Computed values

bare CoSi2(111) slab whose topmost trilayer is Si–Co–Si, surface Co atom (bonded to 7 Si, and to Co of the adsorbate; 0.7 Å below the adsorbate-free surface's top heavy atom) beside reacted Co(CO)3(NO) (split into C2CoNO3 (on Co and Si) and CO (on Co)), at a coverage of 0.91/nm² | RPBE ΔSCF on r2SCAN+rVV10 geometries (remark: its lab check passed, but had no case like this; other products may be lower) | ΔEB(Co 2p3/2) relative to the substrate line: -0.22 eV
clean Co(0001) surface, surface Co atom (bonded to 9 Co, and to Mo of the adsorbate; 0.2 Å below the adsorbate-free surface's top heavy atom) beside the adsorbed product of the step MoF6 → MoF5* + F*, at a coverage of 1.19/nm² | RPBE ΔSCF on r2SCAN+rVV10 geometries (remark: its lab check passed, but had no case like this; the product may have lower forms; about the mean of a spin-split line) | ΔEB(Co 2p3/2) relative to the substrate line: -0.12 eV